DFT results

With DFT-r2SCAN, we obtain for Sb substituting for Hg (site 2 of 4) in Cd3Hg4Te7 (space group Cm) (1 in 8) (remark: doubtful) a substitution energy of 1.7 eV.
With DFT-PBEsol, we obtain for silicon on the tin site in ordered MgSn0.5Ge0.5N2 (space group Pmn21, No. 31) (1/4 substitution) a substitution energy of -2.7 eV.
With DFT-r2SCAN, we obtain for arsenic on the aluminum site in A15 V3Al (1/8 substitution) a substitution energy of -1.4 eV.
Calculations on chromium on the vanadium site in V3Te (space group Pm-3n, No. 223) (1/24 substitution) with DFT-r2SCAN yield a substitution energy of 1.0 eV.
With SevenNet-0 (machine-learned potential), we obtain for silver on the gold site in Zr2AuAl2 (space group C2/m, No. 12) (1/6 substitution) a substitution energy of 1.0 eV.
Calculations on chlorine on the phosphorus site in Pa3P4 (space group I-43d, No. 220) (1/16 substitution) with DFT-HSE06 yield a substitution energy of 0.7 eV.
With AM05, we obtain for tungsten on the indium site in α-copper indium diselenide (1/10 substitution) (remark: doubtful: it includes the strain energy of another functional's geometry) a substitution energy of 3.4 eV.
With DFT-HSE06, we obtain for calcium on the magnesium site in MgAuCuO4 (space group Imma, No. 74) (1/4 substitution) (remark: doubtful: it includes the strain energy of another functional's geometry) a substitution energy of -0.8 eV.
With DFT-PBEsol, we obtain for manganese on the palladium site (site 2 of 2) in D024 TiPd3 (1/36 substitution) a substitution energy of 1.2 eV.
Calculations on Pd substituting for Au in Ba2AuAg3Sn4 (space group P-4m2) (1 in 4) with DFT-HSE06 (remark: doubtful) yield a substitution energy of -0.6 eV.
Calculations on nitrogen on the sulfur site (site 1 of 4) in WMo2SnS8 (space group P-6m2, No. 187) (1/24 substitution) with r2SCAN+D3(BJ) yield a substitution energy of 2.0 eV.
Calculations on chromium on the germanium site in thortveitite-type indium germanate (1/8 substitution) with DFT-r2SCAN yield a substitution energy of -0.7 eV.
With DFT-HSE06, we obtain for hafnium on the palladium site (site 1 of 2) in D022 NbPd3 (space group I4/mmm, No. 139) (1/27 substitution) a substitution energy of 0.8 eV.
Calculations on Na substituting for Zr (8-fold site) in Zr3GeO8 (space group I-42m) (1 in 6) with DFT-r2SCAN yield a substitution energy of 12.5 eV.
Calculations on indium on the titanium site (site 1 of 2) in ordered Hf0.4Zr0.2Ti0.4S2 (space group P3m1, No. 156) (1/6 substitution) with DFT-HSE06 (remark: doubtful: it includes the strain energy of another functional's geometry) yield a substitution energy of 4.1 eV.
With PET-OMat-S (machine-learned potential), we obtain for sodium on the zirconium site in Hf2ZrIrAu2Al3 (space group Amm2, No. 38) (1/4 substitution) a substitution energy of 2.0 eV.
With r2SCAN+SOC, we obtain for arsenic on the silicon site (site 3 of 3) in Y2Ir3PtSi4 (space group C222, No. 21) (1/12 substitution) (remark: doubtful: it includes the strain energy of another functional's geometry) a substitution energy of 0.8 eV.
Calculations on lead on the tantalum site in Ta2WMo2Si3 (space group C2/c, No. 15) (1/8 substitution) with DFT-r2SCAN yield a substitution energy of 5.0 eV.
Calculations on hafnium on the zirconium site in YZr3N4 (space group Pm-3m, No. 221) (1/12 substitution) with PET-OMAD-S (machine-learned potential) yield a substitution energy of 0.0 eV.
With DFT-HSE06, we obtain for silicon on the gallium site in Ba2Mg2Ga (space group P-1, No. 2) (1/6 substitution) a substitution energy of 0.1 eV.
Calculations on gallium on the silicon site in wurtz-stannite Ag2CdSiS4 (1/4 substitution) with AM05 (remark: doubtful: it includes the strain energy of another functional's geometry) yield a substitution energy of 0.8 eV.
With DFT-HSE06, we obtain for lanthanum on the yttrium site in Y2AuIn8 (space group Cmmm, No. 65) (1/6 substitution) (remark: doubtful: it includes the strain energy of another functional's geometry) a substitution energy of -0.4 eV.
Calculations on cadmium on the indium site in Pd8In2Bi (space group Cmmm, No. 65) (1/6 substitution) with DFT-HSE06 yield a substitution energy of 0.9 eV.
With r2SCAN+SOC, we obtain for aluminum on the indium site in Ba4ZnIn2 (space group I4/mmm, No. 139) (1/8 substitution) (remark: doubtful: it includes the strain energy of another functional's geometry) a substitution energy of 0.9 eV.